compound, symmetry, system, method, remark, result
HfO2, Pca21, "C on O's site next to La on Hf's site, charge -1, at a 4-fold site of O, C1 symmetry", HSE06 at r²SCAN's lattice, -, bond length C-O (at the defect) 1.560 Å
"BaZrO3 perovskite, Ba site shared with 1 La and 1 K per 8 formula units", -, "most favorable arrangement found, cell and ions relaxed, space group P-4m2, referred to pseudo-cubic axes a ≤ b ≤ c", PBEsol on r²SCAN+rVV10 geometries, this method missed its lab check, optical permittivity along a 4.92; optical permittivity along b 4.92; optical permittivity along c 4.95
CrF3(01-12) at its fivefold site, -, "reaction Cr* + F* + CH4(g) → Cr(CH3)* + HF(g) at a top Cr atom (originally bonded to 5 F), in-plane supercell area: 1.27 nm2", r²SCAN+rVV10, not checked against measurements, reaction energy of the ligand's uptake 2.06 eV
bare wurtzite ZnO(10-10), -, "reaction AlCl3 → AlCl2* + Cl* (dissociative adsorption), computational cell spanning 1.34 nm^2", transition-state theory on HSE06-D3(BJ)//r²SCAN+rVV10, r2SCAN+rVV10 missed its lab check on barriers, "log10 of the rate constant of crossing the barrier in s⁻¹ (from the adsorbed state, 100 °C) 9.3; log10 of the rate constant of crossing the barrier in s⁻¹ (from the adsorbed state, 200 °C) 10.1; log10 of the rate constant of crossing the barrier in s⁻¹ (from the adsorbed state, 300 °C) 10.6; log10 of the rate constant of crossing the barrier in s⁻¹ (from the adsorbed state, 400 °C) 10.9"